Task: estimate the PBEsol on HSE06 geometries result for the Zn–N complex (ZnSi–NSi) in c-silicon (charge 0, spin 1/2, about Cs symmetry, nucleus: Si with 4 Si at 2.36 to 2.38 Å, 3.86 Å from the atom with the most spin, mean of 2 alike).
Answer: atomic spin population (Voronoi partitioning) 0.026 electrons

Q: What does r²SCAN on HSE06 geometries give for Ti on Hf's site next to a vacancy of O in monoclinic HfO2 (space group P21/c) (charge +1, spin 1/2, on the O site with 3 Hf at a mean 2.08 Å, about C1 symmetry, nucleus: Hf with 6 O at 2.00 to 2.21 Å, 3.56 Å from the atom with the most spin)?
A: The atomic spin population (Voronoi partitioning) is 0.031 electrons.

Q: What does DFT-HSE06 give for Cr on Si's site in 4H-SiC (space group P63mc) (4H polytype, charge 0, spin 1, on the quasi-cubic site of Si, about C3v symmetry, nucleus: Si with 4 C at 1.88 to 1.89 Å, 5.07 Å from the atom with the most spin)?
A: The atomic spin population (Voronoi partitioning) is 0.000 electrons.